Simulation summary

formula; case; theory; result
gaseous HfCl3(OEt); name: trichloro(ethoxo)hafnium; ωB97M-V//ωB97X-D3(BJ); E(cation, optimized) − E(cation, neutral geometry) -0.70 eV
gaseous BMe3(AsH3); name: (arsine)trimethylboron; ωB97M-V//ωB97X-D3(BJ); E(cation, optimized) − E(cation, neutral geometry) -1.11 eV
gaseous RuO2; name: ruthenium dioxide; ωB97M-V//ωB97X-D3(BJ); "E(cation, optimized) − E(cation, neutral geometry) -0.33 eV; negative-ion energy change on relaxing from the neutral's geometry -0.10 eV"
gaseous MgCl(NHtBu); name: (tert-butylamido)chloromagnesium; ωB97M-V//ωB97X-D3(BJ); E(cation, optimized) − E(cation, neutral geometry) -0.25 eV
gaseous GeH2(OH2); name: aquadihydridogermanium; ωB97M-V//ωB97X-D3(BJ); E(cation, optimized) − E(cation, neutral geometry) -0.77 eV
gaseous SiEt; name: ethylsilicon; ωB97M-V//ωB97X-D3(BJ); "E(cation, optimized) − E(cation, neutral geometry) -0.23 eV; negative-ion energy change on relaxing from the neutral's geometry -0.07 eV"
gaseous TaH2Cl; name: chlorodihydridotantalum; ωB97M-V//ωB97X-D3(BJ); E(cation, optimized) − E(cation, neutral geometry) -0.37 eV
gaseous WOCl4(C2H4); name: tetrachloro(ethylene)oxotungsten; ωB97M-V//ωB97X-D3(BJ); "positive-ion energy change on relaxing from the neutral's geometry (ion undergoes rearrangement) -1.18 eV; negative-ion energy change on relaxing from the neutral's geometry -0.28 eV"